Computed values

r2SCAN + T-matrix and Boltzmann transport gives Mn replacing Ga in beta-gallium(III) oxide in C2/m (Ga(oct) site, neutral, 4 unpaired electrons, mean over directions) (remark: this method missed its lab check; leaves out scattering by the defect's spin or reorientation) a number density of defects degrading the 300 K lattice thermal conductivity by 10% of 1.3e+20 cm^-3.
r2SCAN + T-matrix and Boltzmann transport predicts that Cd replacing Si in beta-silicon nitride in P6_3/m (defects of charge -2, no scattering by free electrons or holes, mean over crystal directions) (remark: this method missed its lab check on dopants that give free carriers; the defect's scattering is probably a little low; this method makes the pure crystal's conductivity far too high; a defect's relative effect may be much too large) has a number density of defects degrading the 300 K lattice thermal conductivity by 10% of 1.5e+18 cm^-3 and a number density of defects degrading the 300 K lattice thermal conductivity by 50% of 2.4e+19 cm^-3.